r2SCAN+rVV10 predicts that Nb9AsO25 (space group P4/n) (+3% uniaxial deformation along [110]) (remark: doubtful) has an effective mass of electrons of 1.09 m₀.